First-principles data

Formula	Space group	System	Theory	Remark	Result	measured
Pb2CdS2Se	Cm	+3% biaxial strain in the (001) plane	r2SCAN	-	static dielectric constant 43.6	-
In2NP	P3m1	+0.75% biaxial strain in the (0001) plane	LDA	-	energy relative to the unstrained cell 1.026 meV/atom; mean in-plane stress, positive in tension 1.086 GPa	-
HgIn4Sb4S	R3m	-	HSE06	-	volume 33.4 Å³/atom	-
MgHgZnTe3	P2	-	r2SCAN	-	volume 29.2 Å³/atom	-
Ni3Ga2Zn	P-3m1	-	SevenNet-0 (machine-learned potential)	-	volume 12.3 Å³/atom	-
NbW3CN3	Amm2	-	r2SCAN	-	volume 10.4 Å³/atom	-
HfZr2Co3Zn3In3	Imm2	+1% biaxial strain in the (001) plane	HSE06	-	energy relative to the unstrained cell 0.982 meV/atom; mean in-plane stress, positive in tension 0.963 GPa	-
Ti5Al2	C2/m	at 3 GPa	optB88-vdW	-	density of states within about 0.2 eV of the Fermi level 1.061 states/eV per atom	-
inverse perovskite La3InO	-	-	HSE06	-	Poisson's ratio (Hill average) 0.249; longitudinal speed of sound in a polycrystal 4.285 km/s; transverse speed of sound in a polycrystal 2.477 km/s; elastic Debye temperature 275.7 K	-
GaAlB3N5	R3m	-	SevenNet-l3i5 (machine-learned potential)	-	formation energy -0.75 eV/atom	-
SrPb5Se6	C2/m	-	r²SCAN+SOC	-	electron effective mass 0.15 m_e	-
HfGeO4	Cmmm	at 5 GPa	r2SCAN	-	lattice constant a 6.440 Å; lattice constant b 6.572 Å; lattice constant c 3.029 Å; density 8.162 g/cm³; mean distance to the nearest neighbour 1.918 Å; shortest distance from Ge to its first shell of neighbours 1.865 Å	-
Hf2In2N	R-3m	-	PET-OMAD-S (machine-learned potential)	-	volume 18.2 Å³/atom	-
MoIr7	Fm-3m	-	PBEsol	-	calculated band gap 0.00 eV	-
Ti2WNi	Fm-3m	+1% uniaxial strain along [001]	r2SCAN	-	calculated band gap 0.00 eV	-
Ag4Au4SeS3	Cm	-	HSE06	doubtful: the cell and its end members may not have kept one structure	energy of mixing from AgAuS and AgAuSe in the P21/m structure 2.499 meV/atom	-
Ca2RhCuGa	Imm2	-	AM05	-	density of states within about 0.2 eV of the Fermi level 0.505 states/eV per atom	-
HgTaPd	P4/nmm	on the lattice of HgHfPd	SevenNet-l3i5 (machine-learned potential)	-	lowest optical phonon at the zone centre (negative if imaginary) 10.82 cm⁻¹	-
ScZr2ZnN	P4/mmm	-	r²SCAN+D3(BJ)+SOC	-	formation energy -1.02 eV/atom	-
Cd3SnSe4	I-42m	on the lattice of Cd3ZnSe4	LDA	-	lowest optical phonon at the zone centre (negative if imaginary) -50.70 cm⁻¹	-
Cd7ZnTe8	P3m1	-	PET-MAD-S 1.6 (machine-learned potential)	-	formation energy -0.57 eV/atom	-
Sc2AsSe	P4/mmm	-	LDA	-	formation energy -1.65 eV/atom	-
Cr2InB	P63/mmc	on the lattice of Cr2AlB	PET-OMat-S (machine-learned potential)	without LO-TO splitting	highest zone-center phonon 782 cm-1	-
MgHg3S4	P-4m2	-	PET-MAD-S 1.6 (machine-learned potential)	-	volume 25.2 Å³/atom	-
HgZn4SeTe4	Cm	-	PET-OMAD-S (machine-learned potential)	without LO-TO splitting	highest zone-center phonon 207 cm-1	-
CsKCdO2	C2/m	-	HSE06	-	volume 22.2 Å³/atom	-
cubic TiAl3	-	-0.5% uniaxial strain along [110]	PBEsol+DMFT	-	calculated band gap 0.00 eV	unstrained TiAl3 (phase not stated): band gap 0 eV (metallic, no gap)
Na2InYI6	R3	on the lattice of Na2InBiI6	HSE06	-	calculated band gap 3.45 eV	-
Ta2W4Ti	R-3m	-	PBEsol	-	lowest optical phonon at the zone centre (negative if imaginary) 122.6 cm⁻¹; resistivity from phonons at 300 K (in the basal plane) 12.91 μΩ cm; resistivity from phonons at 300 K (along c) 13.12 μΩ cm; electron-phonon coupling constant λ 0.505; electrons' mean free path at 300 K 5.942 nm	-
Y2Pd2CdHgGe4	C222	-	r2SCAN	-	density 8.431 g/cm³; mean distance to the nearest neighbour 2.649 Å; lattice constant a 5.940 Å; lattice constant b 11.14 Å; lattice constant c 5.919 Å; mean distance from Cd to its 8 nearest neighbours 2.791 Å	-
V2Cr3	I4/mmm	-	PBEsol	-	elastic constant C33 450.9 GPa; elastic constant C44 61.46 GPa; Poisson's ratio (Hill average) 0.340; longitudinal speed of sound in a polycrystal 7.097 km/s; transverse speed of sound in a polycrystal 3.495 km/s; elastic Debye temperature 513.8 K	-
RuB	Immm	-	PET-OMAD-S (machine-learned potential)	-	shear modulus (Hill average) 122.0 GPa; Young's modulus (Hill average) 320.6 GPa; energy relative to the P-6m2 structure 22.27 meV/atom; Poisson's ratio (Hill average) 0.314; longitudinal speed of sound in a polycrystal 6.997 km/s; transverse speed of sound in a polycrystal 3.647 km/s	-